Computed values

[r2SCAN+rVV10] Ga1 In1 Se3 (space group Cmc21) (remark: without LO-TO splitting): highest zone-center phonon frequency = 277 cm-1
[r2SCAN+U] cavoite (CaV3O7): highest mode slope = 0.5 cm-1/GPa, highest mode Gruneisen parameter = 0.02, least Gruneisen parameter of modes from 50 cm-1 = -1.1, bulk modulus = 42 GPa
[DFT (r2SCAN)] Ga2 S1 Si1 (space group I-42d), at a temperature of 300 K: lattice thermal conductivity within one 100 nm grain (a) = 5.5 W/(m K), lattice thermal conductivity within one 100 nm grain (b) = 5.5 W/(m K), lattice thermal conductivity within one 100 nm grain (c) = 5.3 W/(m K)
[DFT (r2SCAN)] O3 Te1 (space group P6322): strongest infrared line = 698 cm-1, strongest infrared line's intensity = 1090 km/mol, total infrared intensity = 3594 km/mol, highest polar longitudinal frequency = 832 cm-1
[r2SCAN with spin–orbit coupling] Cu1 Sb1 Se3 Sn1 (space group P21/m) (remark: The undoped crystal's own electrons and holes change the coefficient by 10 μV/K or more up to 10¹⁹ per cm³ at 600 K and up to 10²⁰ at 900 K, and the second set's often at heavier doping and lower temperature too. Those values, of which some even have their sign reversed, hang on the gap, and on giving electrons and holes the same relaxation time. r2SCAN usually makes a gap too narrow. HSE06 gives these bands a gap of 0.66 eV): undoped Seebeck coefficient with scattering by density of states (300 K) = 97 μV/K, undoped Seebeck coefficient with scattering by density of states (600 K) = 102 μV/K, undoped Seebeck coefficient with scattering by density of states (900 K) = 67 μV/K
[PBEsol with spin–orbit coupling] CsCl-type MgAu: phonon energy below which half of the resistivity at 77 K lies = 6.0 meV
[r2SCAN+U] spinel MnRh2O4, at a temperature of 300 K: median free path (heat carriers) = 150 nm, median speed (heat carriers) = 3.1 km/s, median lifetime (heat carriers) = 37 ps
[DFT (r2SCAN)] B2 C2 Y1 (space group P4/mbm): superconducting temperature at other mu star (0.10) = 4.7 K, superconducting temperature at other mu star (0.16) = 1.4 K